Crystal; Space group; System; Method; Result
rhombohedral AlSbB2O6; R-3; element: Al; DFT (r2SCAN); "Al EFG Vzz -0.02 10²¹ V/m²; Al quadrupolar asymmetry parameter ηQ 0.00; NQCC of ²⁷Al 0.07 MHz; highest zero-field quadrupole transition frequency of aluminum-27 0.02 MHz"
hexagonal Al2Ba3Si3; P-62m; -; DFT (r2SCAN); "Al EFG Vzz 3.59 10²¹ V/m²; Al quadrupolar asymmetry parameter ηQ 0.00; NQCC of ²⁷Al 12.74 MHz"